We ran HSE06 ΔSCF on r2SCAN+rVV10 geometries on a C atom (in C3H7Cl2Si; bonded to 2 H and 2 C) of reacted Si(nPr)Cl3 (split into C3H7Cl2Si (on O and Zr) and Cl (on Zr)) on ZrO2(-111) (monoclinic, hydroxylated, bridging OH at 4.5 nm⁻²) (adsorbate coverage of 0.75 per nm²) (remark: its lab check passed, but had no case like this; other products may be lower) and found that its binding energy E_b of the carbon 1s level with respect to the vacuum level of the surface without adsorbates (calibrated to one measured line) is 289.19 eV.

We ran RPBE ΔSCF on r2SCAN+rVV10 geometries on a C atom (bonded to 3 H and O; one of 4 alike) of gaseous tetramethoxysilane (Si(OMe)4) (single molecule in vacuum) and found that its C 1s BE (vs. E_vac, one-point calibration to experiment) is 292.13 eV and its C 1s binding energy shift relative to C bonded to 4 H in gas-phase CH4 is 1.28 eV.